## SrCo4P3 in P4/mmm, on the lattice of SrRh4P3
BLYP results
D(E) averaged from about 0.2 eV below to about 0.2 eV above E$_F$: 1.019 states/eV per atom

## Fe$_5$Ge in No. 164
PBEsol results
D(E) averaged from about 0.2 eV below to about 0.2 eV above E$_F$: 0.823 states/eV per atom
spin polarization near E$_F$: -21.64 %
maximum local spin moment: 2.367 Bohr magnetons